Computed values

r²SCAN+rVV10 run on cubic Pt (110)/cubic ZrRh3 (110) junction, coincidence cell 3 finished: interface separation energy = 5.97 J m⁻², shortest film–substrate distance = 2.74 Å, contact potential difference Φ(Pt) − Φ(ZrRh3) = 1.52 eV